DFT results

the surface reaction RhCl(PF₃)₂(ads) + BH₂(ads) → Rh(PF₃)₂(ads) + BH₂Cl(ads) on Rh(100) was studied in optB88-vdW//rev-vdW-DF2 (remark: the same calculation in rev-vdW-DF2 missed its lab check; a bond is so stretched that an adsorbate may be little more than its pieces; only an estimate, as no saddle converged; further bonds break past the saddle; the top lies below the separated reactants or products), where its Ea relative to separately adsorbed reactants equals 0.60 eV.
Within RPBE//rev-vdW-DF2, Ir(CH₂CHCH₂)₃* + O* → Ir(CH₂CHCH₂)₂* + CH₂CH(CH₂)O* on Ir(211) (7.7 O/nm² precoverage) (1.82 nm² cell) (remark: the barrier may be too low, as DFT didn't follow the whole path; DFT didn't follow the whole path) is found to have an Ea relative to separately adsorbed reactants of 4.31 eV.
Within rev-vdW-DF2, MoOCl₃* + H* → MoOCl₂* + HCl* on Mo(110) (10.7 H/nm² precoverage) (1.12 nm² cell) (remark: this method missed its lab check on clean surfaces' barriers; it may split as it lands; the barrier may be too high, as the path starts above the reactants' lowest state; the path's real top is probably higher; only an estimate, as no saddle converged) is found to have an Ea relative to separately adsorbed reactants of 2.34 eV.